W at a Si site of the [001] Σ5 (310) symmetric tilt grain boundary in C1 (CaF2-type) CoSi₂ (solute swapped for a Si atom 1.8 Å from the plane of the boundary, one per 0.89 nm² of boundary area) was studied in r2SCAN (remark: not checked against measurements), where its energy change on moving the solute from a substitutional site in bulk CoSi₂ to the segregation site equals -0.52 eV.